First-principles data

vacancy-compensated Sr-doped Pca2₁ Hf$_{0.5}$Zr$_{0.5}$O$_2$, Sr on 3.12% of cation sites and vacancies on 1.56% of O sites, (001)-oriented film, ε = 0% (biaxial), one Zr$_{16}$Hf$_{15}$SrO$_{63}$ special quasirandom structure, monodomain, x1 along the long cell axis, x3 along P referenced to fluorite by r2SCAN+rVV10 (remark: not checked against measurements) → piezoelectric modulus d$_{33}$,f of a laterally clamped film along the surface normal -4.02 pm/V
Y-doped wurtzite Zn$_{0.67}$Mg$_{0.33}$O with Y on 12.5% of cation sites and charge-compensating vacancies on 6.25% of cation sites, stress-free, Zn$_{23}$Mg$_{16}$Y$_6$O$_{48}$ SQS supercell, one configuration, monodomain by GGA-PBEsol (remark: the same calculation in r2SCAN+rVV10 missed its lab check) → d33,f piezo coefficient of a clamped thin film (c-axis direction) 11.55 pm/V
wurtzite GaN alloyed with Sc at 50% of the cation sites, (0001) film, +3% biaxial strain, one Ga$_{24}$Sc$_{24}$N$_{48}$ SQS, single-domain by LDA (remark: the same calculation in r2SCAN+rVV10 missed its lab check) → piezoelectric modulus d$_{33}$,f of a laterally clamped film along the surface normal 36.82 pm/V
Ti-doped polar orthorhombic HfO$_2$ (Pca2₁) with Ti on 6.25% of cation sites, (001)-oriented film, ε = -1% (biaxial), one Hf$_{30}$Ti$_2$O$_{64}$ special quasirandom structure, monodomain, x1 along the long cell axis, x3 along P referenced to fluorite by r²SCAN (remark: not checked against measurements) → piezoelectric modulus d$_{33}$,f of a laterally clamped film along the surface normal -2.60 pm/V
wurtzite Al$_{0.67}$Sc$_{0.33}$N alloyed with B at 16.7% of the cation sites, (0001) film, +3% biaxial strain, one Al$_{24}$Sc$_{16}$B$_8$N$_{48}$ SQS, single-domain by LDA (remark: the same calculation in r2SCAN+rVV10 missed its lab check) → piezoelectric modulus d$_{33}$,f of a laterally clamped film along the surface normal 20.17 pm/V
wurtzite Al$_{0.67}$Sc$_{0.33}$N alloyed with Ga at 16.7% of the cation sites, (0001) film, -2% biaxial strain, one Al$_{24}$Sc$_{16}$Ga$_8$N$_{48}$ SQS, single-domain by r2SCAN+rVV10 (remark: this method missed its lab check) → piezoelectric modulus d$_{33}$,f of a laterally clamped film along the surface normal 6.02 pm/V
wurtzite GaN alloyed with B at 16.7% of the cation sites, (0001) film, +2% biaxial strain, one Ga$_{40}$B$_8$N$_{48}$ SQS, single-domain by GGA-PBEsol (remark: the same calculation in r2SCAN+rVV10 missed its lab check) → piezoelectric modulus d$_{33}$,f of a laterally clamped film along the surface normal 2.50 pm/V
vacancy-compensated Al-doped Pca2₁ HfO$_2$, Al on 6.25% of cation sites and vacancies on 1.56% of O sites, (001)-oriented film, ε = +1% (biaxial), one Hf$_{30}$Al$_2$O$_{63}$ special quasirandom structure, monodomain, x1 along the long cell axis, x3 along P referenced to fluorite by LDA (remark: not checked against measurements) → piezoelectric modulus d$_{33}$,f of a laterally clamped film along the surface normal -5.28 pm/V